DFT results

## low-density amorphous structure of InGaZnO4 at 5.24 grams per cubic centimetre, O atom (bonded to 1 In, 1 Ga and 1 Zn; to 1 In and 2 Ga without the defect; 2.10 Å from the defect) at an O vacancy holding one H (charge +1; as H on metal; the missing O was bonded to 1 Ga and 2 Zn; nearest metals Ga at 1.6 Å, Zn at 2.0 Å, Zn at 2.1 Å, Zn at 3.4 Å and Ga at 3.6 Å)
DFT-r2SCAN results
remark: such values missed their lab check; a learned potential made the glass
quadrupole coupling C_Q of ¹⁷O: 4.36 MHz
field-gradient asymmetry η: 0.75